Simulation summary

Crystal, Symmetry, Theory, Calculated density [g cm⁻³], Mean nearest-neighbor separation [Å], a-axis length [Å], Cell length c [Å], Average Sn-site bond length (6 nearest neighbors) [Å]
Sn6S5Se, "P-3m1, #164", DFT (r2SCAN), 5.288, 2.913, 4.129, 20.24, 2.920